a free-standing (011) film of 8 cation layers cut from polar orthorhombic (Pca21) HfO2, polar axis c, with 3 H2O taken up on each face per 37 Å² cell by r²SCAN+rVV10 (remark: not checked against measurements) → mean nearest-neighbor cation–anion distance in cation layer 7 from the polarization's positive face 2.119 angstrom, mean nearest-neighbor cation–anion distance in cation layer 8 from the polarization's positive face 2.113 angstrom